Computed values

| Compound | System | Theory | Remark | Result |
|---|---|---|---|---|
| GaSb (F-43m) with a substitutional selenium concentration of 1.1×10²¹ cm⁻³ (6.25% of the antimony sublattice) | host at its undoped r2SCAN+rVV10 lattice constants, with regularly spaced neutral dopants | r2SCAN | not checked against measurements | SOC correction to E_F − E_C in a rigid-band model of the pristine host at equal electron density -0.006 eV |
| GaAs (F-43m) with Mn on 3.12% of the Ga sites (6.9×10²⁰ cm⁻³) | periodic array of neutral dopants, at the undoped r2SCAN lattice, site symmetry -43m | r2SCAN | not checked against measurements | SOC correction to E_V − E_F in a rigid-band model of the pristine host at equal hole density 0.097 eV |
| cubic SrTiO3 (Pm-3m) doped with H on 1.23% of the O sites (6.2×10²⁰ cm⁻³) | periodic neutral impurities, r2SCAN lattice of the undoped host | r2SCAN | not checked against measurements | SOC correction to E_F − E_C in a rigid-band model of the pristine host at equal electron density 0.009 eV |
| GaSb (F-43m) with Si on 6.25% of the Ga sites (1.1×10²¹ cm⁻³) | periodic array of neutral dopants, at the undoped r2SCAN+rVV10 lattice | r2SCAN | not checked against measurements | SOC correction to E_F − E_C in a rigid-band model of the pristine host at equal electron density -0.006 eV |